First-principles data

r2SCAN+rVV10 run on α-cristobalite SiO2(101) slab with single (Q3) silanols at a coverage of 4.9 nm⁻², surface O atom (bonded to Si; 2.8 Å below the adsorbate-free surface's top heavy atom) beside adsorbed atomic F, surface coverage 0.61 nm⁻² (remark: at best metastable, as a reacted form is lower; a bond of the surface opens) finished: O–Si bond length = 1.64 angstrom